Crystal	Space group	System	Method	Remark	Computed band-gap energy [eV]
trigonal Sr2CoZnO2Se2	P3m1	-1.5% uniaxial strain along [11-20], other dimensions held	LC-ωPBE	not the ground state	7.29
rhombohedral Al5NP3As	R3m	-	revM06	-	2.19
cubic Ti3AlC	Pm-3m	+1.2% biaxial strain in the (001) plane	TPSS	-	0.00
rhombohedral SrAg6F8	R-3	+3% uniaxial strain along [1-100], other dimensions held	hybrid DFT (HSE06)	-	2.32
tetragonal GaAl4P2As3	I-4m2	-1.5% uniaxial strain along [110]	LAK	-	2.09
orthorhombic Lu2Sc2S3O4	Amm2	-	hybrid DFT (HSE06)	-	2.96
orthorhombic InBPSb	Pmm2	-	revTPSS	-	0.00
NbRuGe	P-6m2	-	hybrid DFT (HSE06)	-	0.00